Crystal & System & Theory & Remark & Stable charge with the Fermi level at the VBM of monoclinic HfO2 [e] & Stable charge with the Fermi level at the CBM of monoclinic HfO2 [e] \\
\hline
O vacancy near the monoclinic-HfO2(001)/amorphous-SiO2 interface & 4.8 Å into the amorphous SiO2 from interface 1, at a site bonded to 2 Si & HISS & one site in one model; shallow levels aren't counted & 2 & 0.00 \\